DFT results

Formula & Symmetry & System & Functional & Outward displacement of the outermost F atoms relative to the slab centre [Å] \\
\hline
ReOF4 & C2/c & (001) surface, ending in F (out of ReF2) over O, F, Re, 2 F, F, F, ReF (out of ReF2), F, O, O, F, ReF2, O, F, F, Re, F, 2 F, 2 F, F, Re, F, F, O, ReF2 and F & r2SCAN+rVV10 & -0.07 \\